Computed values

When the etch step H(g) → H (on its neighbour Ge), with the surface's Ge-Ge parted (the first reaction of H• near the Ge-Ge back bond of (*Ge)2GeCl2; once the site has reacted with 1 Cl2) on dimer-reconstructed Ge(100)-(2×1) surface with each dimer atom capped by one Cl (1.28 nm² surface cell) is calculated with RPBE//r2SCAN+rVV10 (remark: r2SCAN+rVV10 missed its lab check on barriers; a lower path may exist; another bond may react more easily; includes the strain of a crowded layer; semilocal DFT tends to lower or remove radicals' barriers; the saddle may be that of another motion), the E(TS) − E(adsorbed state) is 0.09 eV, the transition-state energy relative to the separated reactants is 0.19 eV, the backward reaction barrier is 1.15 eV and the overall activation barrier (maximum energy increase from any state to a subsequent one) is 0.19 eV.

When the reaction O-H* + AlCl3 → O-AlCl2* + HCl on methylated amorphous SiO2 with 2.8 × 10¹⁴ Si-CH3/cm² and 1.4 × 10¹⁴ OH/cm² (SiOCH model) (1.45 nm² supercell) is calculated with HSE06-D3(BJ)//r2SCAN+rVV10 (remark: r2SCAN+rVV10 missed its lab check on barriers; a lower path may exist; one patch of a glass that a learned potential made; the slab may have a lower form), the surface reaction barrier starting from the adsorbed state is 0.81 eV and the transition-state energy relative to the separated reactants is -0.71 eV.

We ran HSE06-D3(BJ)//r2SCAN+rVV10 with a CCSD(T) cluster correction on the etch step (*C)3SiH + NF2(g) → (*C)3Si• + NHF2(g) (NF2• taking H) on 4H-SiC(0001) surface with each topmost Si atom terminated by one H atom (0.98 nm² surface cell) (remark: this method missed its lab check on barriers; on the hexagonally stacked one of this polytype's two terraces; semilocal DFT tends to lower or remove radicals' barriers) and found that its E_act (adsorbed reactants → TS) is 1.00 eV, its transition-state energy relative to the separated reactants is 0.91 eV, its reverse barrier height measured from the adsorbed product state is 0.37 eV and its overall energy barrier (largest increase from any state to a subsequent one, including desorption) is 1.00 eV.

When the reaction O-H* + HfCp(OMe)3 → O-Hf(C5H5)(OMe)2* + MeOH (HfCp(OMe)3 = (cyclopentadienyl)trimethoxohafnium) on β-Si3N4(0001) with 6.0 OH and 6.0 NH per nm² (1.50 nm² cell) is calculated with rev-vdW-DF2//r2SCAN+rVV10 (remark: r2SCAN+rVV10 missed its lab check on barriers; the slab has a lower form), the surface reaction barrier starting from the adsorbed state is 0.31 eV and the transition-state energy relative to the separated reactants is -0.72 eV.

We ran r2SCAN+rVV10 on the reaction Mo(C6H6)2 → C12H11Mo* + H* (by C-H scission) on bare W(110) (1.13 nm² cell) (remark: this method missed its lab check on barriers; crowded by its periodic images; the adsorbed molecule has a nearly broken bond) and found that its surface reaction barrier starting from the adsorbed state is 1.39 eV.

When the reaction O-H* + AlCl3 → O-AlCl2* + HCl (first ligand exchange) on (0001)-oriented α-Al2O3 with a hydroxylated surface, 15.3 bridge-bonded OH per nm² (1.37 nm² surface cell) is calculated with HSE06-D3(BJ)//r2SCAN+rVV10 (remark: r2SCAN+rVV10 missed its lab check on barriers), the barrier height referenced to the adsorbed state is 1.16 eV, the transition-state energy relative to the separated reactants is -2.03 eV, the activation energy of the reverse reaction starting from the adsorbed products is 0.35 eV and the overall energy barrier including desorption (largest rise from any state to a later one) is 1.39 eV.

We ran ωB97M-V//r2SCAN+rVV10 on the reaction H2(g) + Cl* → H* + HCl(g) (exchange with a surface group; the two bonds swap partners) at a surface Si atom on chlorine-covered silicon (110) surface (1.25 nm² surface cell) (remark: not checked against measurements; a higher saddle may lie on the way; includes the strain of a crowded layer) and found that its barrier height referenced to the adsorbed state is 2.10 eV, its transition-state energy relative to the separated reactants is 2.05 eV and its activation energy of the reverse reaction starting from the adsorbed products is 1.97 eV.

We ran rev-vdW-DF2//r2SCAN+rVV10 on the reaction SiMe2(C2H4CF3)(NMe2) → C7H15F3NSi* + H* (by C-H scission; SiMe2(C2H4CF3)(NMe2) = (dimethylamino)dimethyl(3,3,3-trifluoropropyl)silane) on clean (110) surface of molybdenum (1.12 nm² supercell) (remark: r2SCAN+rVV10 missed its lab check on barriers) and found that its surface reaction barrier starting from the adsorbed state is 0.43 eV and its transition-state energy relative to the separated reactants is -0.78 eV.